First-principles data

r2SCAN+rVV10 gives the Au-Sn compound AuSn2 (I4/mmm) (remark: doubtful: the k-mesh, or the interpolation on it, may be too coarse) an electronic DOS in a window of about ±0.2 eV centered on the Fermi energy of 0.332 states/eV per atom and an average Fermi velocity of 10.21 10⁵ m/s.
GGA-PBEsol predicts that LiLaIn6 (P4/mmm) (+1% uniaxial strain along [110]) has an electronic DOS in a window of about ±0.2 eV centered on the Fermi energy of 0.493 states/eV per atom.
PW91 predicts that Cs2SnSiO4 (P-3m1) (on the lattice of Cs2PbSiO4) has an electronic DOS in a window of about ±0.2 eV centered on the Fermi energy of 0.412 states/eV per atom.
vdW-DF-cx gives Al3N2Sb (P3m1) an electronic DOS in a window of about ±0.2 eV centered on the Fermi energy of 0.203 states/eV per atom.
rSCAN predicts that hcp Li (P63/mmc) has an electronic DOS in a window of about ±0.2 eV centered on the Fermi energy of 0.453 states/eV per atom.
GGA-PBEsol predicts that the La-Os-Pb compound LaOs3Pb2 (P6/mmm) (at 3 GPa) has an electronic DOS in a window of about ±0.2 eV centered on the Fermi energy of 1.282 states/eV per atom.
GGA-PBEsol predicts that rock-salt LaO has an electronic DOS in a window of about ±0.2 eV centered on the Fermi energy of 0.521 states/eV per atom.
DFT-LDA predicts that MoC2 (molybdenum carbide) (P6222) has an electronic DOS in a window of about ±0.2 eV centered on the Fermi energy of 0.351 states/eV per atom.
GGA-PBEsol gives 15R-SiC (R3m) an electronic DOS in a window of about ±0.2 eV centered on the Fermi energy of 0.151 states/eV per atom.
DFT-LDA gives ZrWSi2 (Pmmm) (at 6 GPa) an electronic DOS in a window of about ±0.2 eV centered on the Fermi energy of 0.546 states/eV per atom and an average Fermi velocity of 5.532 10⁵ m/s.
rev-vdW-DF2 predicts that NbTiN2 (niobium titanium nitride) (P4/mmm) (biaxially strained by -2% in the (100) plane) has an electronic DOS in a window of about ±0.2 eV centered on the Fermi energy of 0.449 states/eV per atom, an average Fermi velocity of 7.826 10⁵ m/s, a total energy per atom referenced to zero strain of 15.37 meV atom⁻¹ and a direction-averaged in-plane stress σip (positive for tension) of -11.98 GPa.
r2SCAN meta-GGA predicts that Ba2BiTaO6 (barium bismuth tantalum oxide) (P4/mmm) (at 7.5 GPa) (remark: doubtful) has an electronic DOS in a window of about ±0.2 eV centered on the Fermi energy of 0.101 states/eV per atom.